Computed values

PbSiGe2 (P-4m2), +0.5% uniaxial strain along [110] by GGA-PBEsol → mean strain normal to the load axis -0.165 %
HINi (P6₃/mmc, hexagonal), +0.75% uniaxial strain along [0001] by GGA-PBE → mean strain normal to the load axis -0.096 %